HISS + transition-state theory with r2SCAN prefactors predicts that F at an interstitial site in amorphous In-Ga-Zn oxide (In:Ga:Zn = 3:1:1 at. ratio) (per-site values, averaged) (remark: a learned potential made the glass; not checked against measurements; a lower hop is often missed; one hop doesn't show how mobile it is) has a lg of the lowest-barrier F migration-hop rate in s⁻¹, charge -1, at 100 °C of 0.1, a lg of the lowest-barrier F migration-hop rate in s⁻¹, charge -1, at 250 °C of 3.8 and a lg of the lowest-barrier F migration-hop rate in s⁻¹, charge -1, at 400 °C of 5.8.
r²SCAN gives an O atom (bonded to 3 Zr at 2.10 to 2.26 Å and 1 Y at 2.25 Å; bonded to the added Y; 4.5 Å into the monoclinic ZrO2(010) from the electrode's outer plane) at Y on Zr's site (2.9 Å into the monoclinic ZrO2(010) from the electrode's outer plane) in a stack of TiN(001)/m-ZrO2(010)/TiN(001) stack with 5.5 extra O atoms per nm² (remark: one small model of the interface) a ground-state net Bader charge on the oxygen atom of -1.37 e and a number of screening electrons drawn onto the core-hole atom in states within roughly 1 eV of the Fermi energy of 0.00.
HSE06 gives the manganese–fluorine complex (Mn_{Ga}–F_{N}) in wurtzite gallium mononitride in P63mc (charge +1, spin 5/2, about Cs symmetry, nucleus: Ga with 4 N at 1.90 to 1.97 Å, 3.2 Å from the atom with the most spin, mean of 2 alike) (remark: the isotropic part lacks core polarization) an isotropic hyperfine parameter a(⁶⁹Ga) of 10.9 MHz and a dipolar hyperfine coupling T(⁶⁹Ga) (A∥ = A_iso + 2T) of 0.73 MHz.
rev-vdW-DF2 gives bond scission in adsorbed SiHN(CH3)2 yielding SiN(CH3)2* + H* on the Ni/Si termination of NiSi(010) (Miller indices for b < a < c) (remark: this method missed its lab check) a forward activation barrier from the adsorbed reactant of 0.76 eV.